{"compound": "Y4AlGaN6", "space_group": "C2/m", "method": "HSE", "remark": "doubtful: it includes the strain energy of another functional's geometry", "excess enthalpy over a mechanical mixture of Immm Y₂AlN₃ and Immm Y₂GaN₃ [meV atom⁻¹]": -5.726}